Simulation summary

At the RPBE-D3//r2SCAN+rVV10 level, Ga(tBu)3 adsorbed on hydroxylated α-Al2O3(0001), with 15.3 bridging OH per nm² (coverage 0.73 per nm², intact) (remark: not checked against measurements) shows an adsorption energy (negative if bound) of -0.98 eV.
At the r2SCAN+rVV10 level, GaMe3 adsorbed on hydroxylated monoclinic HfO2(-111), with 2.3 terminal OH and 2.3 bridging OH per nm² (adsorbed as the whole molecule, 0.76 per square nanometre) (remark: not checked against measurements) shows an adsorption energy (negative if bound) of -1.34 eV.
According to r2SCAN+rVV10, cyclohexene adsorbed on α-cristobalite SiO2(101) with 4.9 single silanols per nm² (adsorbed as the whole molecule, 0.61 per square nanometre) (remark: this method missed its lab check) has an adsorption energy (negative if bound) of -0.61 eV.
According to RPA+rSE@PBEsol//r2SCAN+rVV10, MeNH2 adsorbed on Si(100)-(2×1), with one Cl on each dimer atom (adsorbed as the whole molecule, 0.85 per square nanometre) (remark: not checked against measurements) has an adsorption energy (negative if bound) of -0.45 eV.
At the r2SCAN+rVV10 level, RuCp2 adsorbed on GaN(0001), with NH2 on three in four of the top Ga atoms and NH3 on the rest (adsorbed as the whole molecule, 0.95 per square nanometre) (remark: not checked against measurements; the slab has an unscreened polarization field) shows an adsorption energy (negative if bound) of -0.54 eV.
According to optB88-vdW//rev-vdW-DF2, Mo(PF3)6 on O-precovered Mo(110) (6.8 O/nm²) (A = 1.75 nm²) (remark: the same calculation in rev-vdW-DF2 missed its lab check on clean surfaces) has an adsorption energy (negative if bound) of -0.88 eV and a change in adsorption energy from the clean surface (positive if weaker) of -0.23 eV.
According to HSE06-D3//r2SCAN+rVV10, EtSH adsorbed on chlorinated rutile TiO2(110), with 2.6 terminal Cl and 2.6 bridging Cl per nm² (adsorbed as the whole molecule, 0.87 per square nanometre) (remark: not checked against measurements; depends on the slab's thickness) has an adsorption energy (negative if bound) of -1.42 eV.
According to vdW-DF2, Cr(CO)6 on Ru(0001)-(1×1)-H with H in fcc hollow sites (adsorbed as the whole molecule, 0.99 per square nanometre) (remark: not checked against measurements) has an adsorption energy (negative if bound) of -0.37 eV.
At the ωB97M-V//r2SCAN+rVV10 level, atomic F on hydroxylated m-ZrO2(001) (7.5 bridging OH/nm²) (0.93/nm² coverage) (remark: not checked against measurements; a bond of the surface opens) shows an adsorption energy (negative if bound) of -2.27 eV and an adsorption energy (against half a free F2 molecule) of -1.45 eV.